First-principles data

## CaCo₂Ni₂ [I4/mmm], (110) facet
r2SCAN results
workfunction: 3.88 eV

## Sb2OSe2 [C2/m]
r²SCAN+rVV10 results
formation energy per atom: -0.67 eV/atom